Computed values

crystal  symmetry  system  theory  remark  result  expt.
TiCu4Al3  No. 139  -  AM05  -  electronic DOS in a window of about ±0.2 eV centered on the Fermi energy 0.564 states/eV per atom  -
GaAl3N3As  Amm2  -  OFR2  -  electronic DOS in a window of about ±0.2 eV centered on the Fermi energy 0.082 states/eV per atom  -
NbAu2Ag  No. 123  -  PBEsol  -  direction-averaged ρλ 8.351 10⁻¹⁶ Ω m²; ρλ perpendicular to the c-axis 7.114 10⁻¹⁶ Ω m²; product of resistivity and electron mean free path along the c direction 12.80 10⁻¹⁶ Ω m²; Poisson's ratio (Hill) 0.365; speed of sound (longitudinal, polycrystalline) 3.963 km s⁻¹; isotropic aggregate VS 1.828 km s⁻¹  -
Mo4SnPN2  P-6m2  -  PBEsol  -  electronic DOS in a window of about ±0.2 eV centered on the Fermi energy 0.458 states/eV per atom; Hill-averaged shear modulus GH 65.20 GPa; E_Hill 176.7 GPa; c11 314.3 GPa; c12 226.6 GPa; c13 113.3 GPa  -
AgAuN4Te2  P-1  -0.75% uniaxial strain along [010]  r²SCAN+D3(BJ)  without LO-TO splitting  highest Γ-point phonon frequency 2399 cm-1  -
Hg2CdSeTe2  Cm  -  LDA  -  mean atomic volume 31.8 Å³ per atom  -
In6GaAs7  R3m  -  HSE06  -  computed energy band gap 0.32 eV  -
TiCu3  No. 194  -  HSE06  -  computed energy band gap 0.00 eV  -
Zr2SnS5Te  No. 1  -  rVV10  -  formation energy from the elements -1.13 eV/atom  -
Nb3C2  R-3c  -  PET-OMAD-S (machine-learned potential)  -  compression modulus 243 GPa  -
LuIr  No. 194  -  PET-OMat-S (machine-learned potential)  -  formation energy from the elements -0.79 eV/atom  LuIr (Pm-3m): formation enthalpy = -171 kJ/mol (298 K, high temperature calorimetry)
TiPtZn  No. 99  -  SOGGA  -  formation energy from the elements -0.61 eV/atom  -
Ti3V3C5N  No. 123  -  MACE-MPA-0 (machine-learned potential)  -  compression modulus 299 GPa  -
OsGa  No. 221  on the lattice of FeGa  r²SCAN  without LO-TO splitting  highest Γ-point phonon frequency 250 cm-1  -
SiGeTe2I2  No. 2  -  PET-MAD-S 1.6+D3(BJ) (machine-learned potential)  -  formation energy from the elements -0.32 eV/atom  -
Al2AsSb  No. 129  -  PBEsol  -  frequency of the lowest Γ-point optical mode (negative values denote imaginary frequencies) 48.77 cm-1  -
InFeVBr6  No. 149  -  SevenNet-l3i5 (machine-learned potential)  not the ground state  c44 6.20 GPa; Poisson's ratio (Hill) 0.322; speed of sound (longitudinal, polycrystalline) 2.648 km s⁻¹; isotropic aggregate VS 1.356 km s⁻¹; Debye temperature from elastic constants 144.5 K  -
LiAu2ZnAl  No. 156  -  r²SCAN  -  mean atomic volume 16.9 Å³ per atom  -
Ba2SnNbO6  No. 225  -  PBEsol  -  electronic DOS in a window of about ±0.2 eV centered on the Fermi energy 0.184 states/eV per atom; Hill-averaged shear modulus GH 64.42 GPa; E_Hill 167.3 GPa; c11 252.3 GPa; c12 81.08 GPa; c44 53.19 GPa  -
BiHAt2  No. 194  -  optB86b-vdW  -  computed energy band gap 0.75 eV  -
HfV2Rh9  P-3m1  +0.8% biaxial strain in the (0001) plane  PBEsol  -  mean atomic volume 13.9 Å³ per atom  -
NiB  Cmcm  +2.25% shear strain between [100] and [010]  HSE06  -  frequency of the lowest Γ-point optical mode (negative values denote imaginary frequencies) 201.4 cm-1  -
Sr6Ca2N4Se  No. 160  +1.6% biaxial strain in the (0001) plane, other dimensions held  AM05  -  computed smallest valence-to-conduction band gap at the same k-point 0.490 eV  -
Na2Li2CaP2  No. 166  -  r²SCAN+D3(BJ)-ATM  -  mean atomic volume 19.1 Å³ per atom  -
delta′-dititanium nitride  No. 141  -1% biaxial strain in the (100) plane  PET-OMAD-S (machine-learned potential)  -  strain energy per atom 2.538 meV/atom; direction-averaged in-plane stress σip (positive for tension) -3.289 GPa  -
HgPbF6  No. 148  -  HSE06+BSE  -  binding energy of the lowest zero-momentum exciton 0.818 eV  -
GaPSiSe  No. 156  -  rev-vdW-DF2  -  direction-averaged hole mass mh (harmonic mean) 0.278 m_0; Hill-averaged shear modulus GH 22.00 GPa; E_Hill 54.53 GPa; c11 127.8 GPa; c12 28.11 GPa  -
Zr2MoMg  P4/mmm  -  r²SCAN  -  e-ph resistivity at 300 K (I ∥ ab) 38.96 μΩ-cm; phonon resistivity ρph parallel to c at T = 300 K 44.90 μΩ-cm; EPC constant λ 0.687; conduction-electron mean free path at 300 K 3.551 nm  -
Li4SrP2  No. 166  -  SCAN+rVV10  doubtful: the cell isn't fully relaxed  computed smallest valence-to-conduction band gap at the same k-point 2.196 eV  -
BaMg2P2O8  No. 148  -  r²SCAN  -  formation energy from the elements -2.97 eV/atom  -
LaScPt2Zn  I-4m2  +1.5% biaxial strain in the (001) plane  r²SCAN  -  electronic DOS in a window of about ±0.2 eV centered on the Fermi energy 0.697 states/eV per atom; strain energy per atom 3.595 meV/atom; direction-averaged in-plane stress σip (positive for tension) 1.794 GPa  -
YNbO4 (yttrium niobate)  No. 13  -  SOGGA  -  orientationally averaged electronic relative permittivity εr,∞ 4.975; direction-averaged n(0) 2.230  -